First-principles data

Formula  Space group  Functional  Remark  Result
Sc₄Se₇Sn  P-3m1  DFT (LDA)  -  E_f -1.45 eV/atom
TlInBr2Cl  P1  DFT (PBEsol)  doubtful  orientationally averaged effective hole mass (harmonic average) 0.820 m0
AuCMnSc₂  P4/mmm  DFT (r2SCAN)  not the ground state  lowest zone-centre optic mode frequency (negative when imaginary) 73.95 cm-1
NiRhTa  P6₃/mmc  DFT (r2SCAN)  -  direction-averaged ωp 2.712 eV; ħω_p,ab 2.816 eV; unscreened plasma frequency along c 2.491 eV; product of resistivity and electron mean free path, averaged over directions 31.03 10⁻¹⁶ Ω m²; resistivity–mean free path product in the basal plane 30.06 10⁻¹⁶ Ω m²; bulk resistivity × MFP, c direction 33.19 10⁻¹⁶ Ω m²
MoS₄Te  P2/m  hybrid DFT (HSE06)  -  net magnetic moment μ 0.33 μB/atom
IO₂F (iodine dioxide fluoride)  Cc  r2SCAN+D3(BJ)  doubtful: it relaxed to a cell whose proportions differ from the given one's by over 8%  calculated direct gap Eg,dir 3.527 eV
SnSi4GeC4  Cm  r2SCAN+SOC  doubtful: it includes the strain energy of another functional's geometry  E_f 0.15 eV/atom
Zr3Ge3N8  R-3m  DFT (PBEsol)  -  bulk modulus 206 GPa
Ta₃V  P4/mmm  DFT (r2SCAN)  -  phonon contribution to the basal-plane electrical resistivity at room temperature 19.97 μΩ·cm; phonon resistivity ρph parallel to c at room temperature 19.86 μΩ·cm; electron-phonon coupling constant λ 1.201; electronic mean free path at room temperature 2.396 nm
AuS₂Y  R-3m  DFT (r2SCAN)  without LO-TO splitting  top zone-centre optical mode 405 cm-1
Ag₃Cl₆Sc  R-3  DFT (PBEsol)  -  G_VRH 9.82 GPa; Young's modulus (Voigt–Reuss–Hill average) 27.36 GPa; second-order elastic constant C11 58.59 GPa; second-order elastic constant C12 38.15 GPa; second-order elastic constant C13 34.73 GPa; second-order elastic constant C33 53.64 GPa
Pb₂S₃Se₂Zn₃  R3m  DFT (LDA)  -  volume per atom 24.4 Å^3/atom